Computed values

1. 4H-SiC, defect pair of F at an interstitial site and a substitutional vanadium impurity at the Si site, 4H polytype, charge -2, spin 1, on the hexagonal site of Si, about Cs symmetry, nucleus: Si with 4 C at 1.84 to 1.89 Å, 3.08 Å from the atom with the most spin, mean of 3 alike: hybrid DFT (HSE06) (remark: the isotropic part lacks core polarization) isotropic ²⁹Si hyperfine coupling a -14.8 MHz, axial ²⁹Si hyperfine coupling b (A∥ = a + 2b) -0.83 MHz
2. diamond cubic Si in Fd-3m, interstitial Be, charge +1, spin 1/2, about D3d symmetry, nucleus: Si with 4 Si at 2.35 to 2.36 Å, 5.24 Å from the atom with the most spin, mean of 12 alike: PBEsol on HSE06 geometries (remark: the isotropic part lacks core polarization) isotropic ²⁹Si hyperfine coupling a -3.69 MHz, axial ²⁹Si hyperfine coupling b (A∥ = a + 2b) -0.55 MHz